Calculations on CuPt-ordered GaP0.5As0.5 (+1.5% uniaxial strain parallel to [11-20]) with PBEsol yield a V/N of 22.0 Å³/atom.